First-principles data

A Ga atom (bonded to 4 O at 1.85 to 1.92 Å) in amorphous indium-gallium oxide (2:1 In:Ga) (defect-free, quenched sample 5) was studied in HSE06 on r2SCAN geometries (remark: such values missed their lab check; a learned potential made the glass), where its quadrupole interaction constant C_Q of the ⁷¹Ga nucleus equals 19.3 MHz.